DFT results

M-phase (P21/c) Hf0.5Zr0.5O2 (-111) film with 6 layers of metal ions and vacuum on both sides, Hf and Zr in alternate planes, bare, doped with 1 Sr for Hf and 1 O vacancy per 44 Å² cell, dopants in the second cation layer | LDA on r2SCAN+rVV10 geometries (remark: not checked against measurements; includes a move of the O vacancy to the surface) | ΔE_sol (host + rock-salt SrO → doped host + monoclinic HfO2) 0.650 eV per Sr | change in E_vac(dopant side) − E_vac(far side) due to doping -0.59 eV